Simulation summary

At the r2SCAN level, a P dopant on a Co site in CoSi2 (cobalt disilicide) (space group Fm-3m) (remark: not checked against measurements) shows a ΔE_f relative to the most stable P site (Co-rich limit set by E_f = 0 for a native defect) of 1.02 eV, a ΔE_f relative to the most stable P site (Si-rich limit set by E_f = 0 for a native defect) of 0.00 eV and a defect formation energy relative to the lowest-energy P site, with chemical potentials halfway between their extremes of 0.31 eV.